We ran ωB97M-V//r²SCAN+rVV10 on the reaction N-H* + HfCp(NMe2)3 → N-Hf(C5H5)(NMe2)2* + HNMe2 (HfCp(NMe2)3 = (cyclopentadienyl)tris(dimethylamido)hafnium) on amorphous Si3N4 with 4.3×10¹⁴ cm⁻² NH2 and 4.3×10¹⁴ cm⁻² NH (surface cell area 1.16 nm²) (remark: r2SCAN+rVV10 missed its lab check on barriers; its edge-sharing tetrahedra may be unusually reactive; one patch of a glass that a learned potential made; the slab has a lower form) and found that its TS energy relative to separated reactants is -0.54 eV.
We ran rev-vdW-DF2//r²SCAN+rVV10 on the reaction Hf(NEtMe)4 → HfC12H32N4(H)* (in which the surface's O-H bond parts, with what it took from the surface in brackets; Hf(NEtMe)4 = tetrakis(ethylmethylamido)hafnium) at a full inhibitor layer of bis(dimethylamino)dimethylsilane (bound by SiMe2(NMe2)2 + H* → SiC4H12N* + C2H7N; 1.7 per nm²) on amorphous HfO2 with 6.7×10¹⁴ OH/cm² (surface cell area 1.19 nm²) (remark: not checked against measurements; one patch of a glass that a learned potential made) and found that its TS energy relative to separated reactants is -0.22 eV and its ΔETS, inhibited minus uninhibited surface, each at its best site is 1.01 eV.
When the reaction O-H* + WOCl4 → O-WOCl3* + HCl at a full inhibitor layer of aniline (bound by aniline + OH* → C6H6N* + H2O; 4.5 per nm²), less one molecule per cell, on amorphous Al2O3 with 7.2 OH per nm² (1.11 nm² cell) is calculated with HSE06-D3(BJ)//r²SCAN+rVV10 (remark: not checked against measurements; from a constrained structure, not a true saddle; one patch of a glass that a learned potential made; the slab has a lower form; the true top may be higher), the TS energy relative to separated reactants is 1.27 eV and the ΔETS, inhibited minus uninhibited surface, each at its best site is 2.77 eV.
When the reaction Ru(EtCp)2 → C14H17Ru* + H* (by C-H scission; Ru(EtCp)2 = bis(ethylcyclopentadienyl)ruthenium) at a full inhibitor layer of butanethiol (bound by BuSH → C4H9S* + ½ H2; 5.9 per nm²), less one molecule per cell, on bare Cu(100) (1.01 nm² cell) is calculated with rev-vdW-DF2//r²SCAN+rVV10 (remark: not checked against measurements; a higher saddle may lie on the way; the reference layer relaxed to a lower form), the TS energy relative to separated reactants is 1.94 eV and the ΔETS, inhibited minus uninhibited surface, each at its best site is 1.66 eV.
We ran optB88-vdW//r²SCAN+rVV10 on the reaction [C9H15N2]* + Ru(tmm)(CO)3 → [C9H15N2]Ru(tmm)(CO)2* + CO (Ru(tmm)(CO)3 = tricarbonyl(trimethylenemethane)ruthenium) at a full inhibitor layer of 1,3-diisopropylimidazol-2-ylidene (bound by IiPr → C9H15N2* + ½ H2; 1.7 per nm²), less one molecule per cell, on clean TiN(100) (surface cell area 1.78 nm²) (remark: not checked against measurements; a lower path may exist; from a constrained structure, not a true saddle; other bonds change too; the true top may be higher) and found that its TS energy relative to separated reactants is 1.70 eV and its activation energy Ea referenced to the adsorbed state is 3.05 eV.
When the reaction O-[C5H10F3Si]* + MoO2Cl2 → O-MoOCl2(O[C5H10F3Si])* at a full inhibitor layer of (dimethylamino)dimethyl(3,3,3-trifluoropropyl)silane (bound by SiMe2(C2H4CF3)(NMe2) + H* → SiC5H10F3* + C2H7N; 2.1 per nm²), less one molecule per cell, on amorphous SiO2 with 4.1×10¹⁴ OH/cm² (surface cell area 1.45 nm²) is calculated with optB88-vdW//r²SCAN+rVV10 (remark: not checked against measurements; one patch of a glass that a learned potential made; the slab has a lower form), the TS energy relative to separated reactants is 0.79 eV, the activation energy Ea referenced to the adsorbed state is 1.64 eV and the ΔEr for forming the adsorbed products from the non-interacting reactants is -0.65 eV.
When the reaction [C12H28NSi]* + Ru(EtCp)2 → EtCp* + [C12H28NSi]Ru(EtCp)* (Ru(EtCp)2 = bis(ethylcyclopentadienyl)ruthenium) at a full inhibitor layer of (dimethylamino)dimethyl(octyl)silane (bound by SiMe2(nOct)(NMe2) → SiC12H28N* + ½ H2; 1.9 per nm²) on Ru (0001), bare (surface cell area 1.57 nm²) is calculated with r²SCAN+rVV10 (remark: not checked against measurements; from a constrained structure, not a true saddle), the TS energy relative to separated reactants is 3.61 eV and the activation energy Ea referenced to the adsorbed state is 4.55 eV.
When the reaction [C2H5O]* + HfCl4 → Cl* + [C2H5O]HfCl3 at a full inhibitor layer of ethanol (bound by EtOH + OH* → C2H5O* + H2O; 3.4 per nm²) on amorphous MoO3 with 4.1 OH/nm² (model of the native oxide on Mo) (surface cell area 1.46 nm²) is calculated with r²SCAN+rVV10 (remark: not checked against measurements; from a constrained structure, not a true saddle; one patch of a glass that a learned potential made), the TS energy relative to separated reactants is -0.64 eV and the activation energy Ea referenced to the adsorbed state is 1.10 eV.
When the reaction Si-H* + MoOCl4 → Si-Cl* + MoHOCl3 on Si0.5Ge0.5(100)-(2×1), with one H on each dimer atom (1.22 nm² cell) is calculated with r²SCAN+rVV10 (remark: this method missed its lab check on barriers; a higher saddle may lie on the way; a lower path may exist; one random arrangement of the alloy), the TS energy relative to separated reactants is -0.02 eV.
When the reaction Ru(EtCp)(dmpd) → Ru(EtCp)* + dmpd* (Ru(EtCp)(dmpd) = (2,4-dimethylpentadienyl)(ethylcyclopentadienyl)ruthenium) on Co (0001), bare (surface cell area 0.84 nm²) is calculated with RPBE//r²SCAN+rVV10 (remark: r2SCAN+rVV10 missed its lab check on barriers; crowded by its periodic images), the TS energy relative to separated reactants is 1.88 eV.
We ran rev-vdW-DF2//r²SCAN+rVV10 on the reaction [C6H12BO2]* + Hf(NMe2)4 → NMe2* + [C6H12BO2]Hf(NMe2)3* (Hf(NMe2)4 = tetrakis(dimethylamido)hafnium) at a full inhibitor layer of pinacolborane (bound by HBpin → BC6H12O2* + ½ H2; 2.7 per nm²) on W (110), bare (surface cell area 1.48 nm²) (remark: not checked against measurements; from a constrained structure, not a true saddle) and found that its TS energy relative to separated reactants is 4.26 eV and its activation energy Ea referenced to the adsorbed state is 4.92 eV.
We ran r²SCAN+rVV10 on the reaction MoF6 → MoF6* (between the inhibitors) at a full inhibitor layer of butanal (bound by butanal → C4H7O* + ½ H2; 5.9 per nm²), less one molecule per cell, on Mo (110), bare (surface cell area 1.54 nm²) (remark: not checked against measurements; the top may be a constrained point on the way into the layer) and found that its TS energy relative to separated reactants is -1.31 eV.
We ran HSE06-D3(BJ)//r²SCAN+rVV10 on the reaction O-H* + Ru(tmm)(CO)3 → O-Ru(CO)3(tmm·H)* (Ru(tmm)(CO)3 = tricarbonyl(trimethylenemethane)ruthenium) at a full inhibitor layer of butylphosphonic acid (bound by BuPO3H2 → PC4H10O3* + H*; 2.8 per nm²) on Co native oxide surface model: wurtzite CoO(0001), 5.7 OH/nm², all bridging (surface cell area 1.40 nm²) (remark: not checked against measurements; a higher saddle may lie on the way; a surface atom is drawn up, over an unknown barrier; an unconfirmed saddle; other bonds change too; the true top may be higher) and found that its TS energy relative to separated reactants is 0.51 eV, its activation energy Ea referenced to the adsorbed state is 1.14 eV and its ΔETS, inhibited minus uninhibited surface, each at its best site is 0.14 eV.
When the reaction Hf(NMe2)4 → C8H23HfN4* + H* (by C-H scission; Hf(NMe2)4 = tetrakis(dimethylamido)hafnium) at a full inhibitor layer of bis(dimethylamino)dimethylsilane (bound by SiMe2(NMe2)2 + H* → SiC4H12N* + C2H7N; 1.9 per nm²) on disordered RuO2 layer on Ru(0001), with 3.8 OH per nm² (a model of ruthenium's native oxide) (1.57 nm² cell) is calculated with optB88-vdW//r²SCAN+rVV10 (remark: not checked against measurements; its electronic state is in doubt; one patch of a glass that a learned potential made), the TS energy relative to separated reactants is -0.14 eV, the activation energy Ea referenced to the adsorbed state is 0.99 eV, the ΔETS, inhibited minus uninhibited surface, each at its best site is 1.78 eV and the ΔEr for forming the adsorbed products from the non-interacting reactants is -2.04 eV.
When the reaction [C4H9S]* + Hf(NMe2)4 → NMe2* + [C4H9S]Hf(NMe2)3 (Hf(NMe2)4 = tetrakis(dimethylamido)hafnium) at a full inhibitor layer of butanethiol (bound by BuSH → C4H9S* + H*; 2.5 per nm²), less one molecule per cell, on clean TiC(100) (surface cell area 1.21 nm²) is calculated with rev-vdW-DF2//r²SCAN+rVV10 (remark: not checked against measurements; from a constrained structure, not a true saddle), the TS energy relative to separated reactants is -0.29 eV.